{"formula": "NiCo2FeB2", "sg": "Cm", "case": "Cr_Fe defect, 1 in 6", "xc": "DFT (PBEsol)", "lattice constant a [Å]": 6.922, "lattice constant b [Å]": 4.167, "lattice constant c [Å]": 4.946, "mean distance from the doped site to its 15 nearest neighbours [Å]": 2.448, "change in volume per atom [%]": 0.063}
{"formula": "Bi3SbTe6", "sg": "Pm", "case": "2D sheet, 1 layer", "xc": "PBEsol+D3", "electron affinity [eV]": 4.49}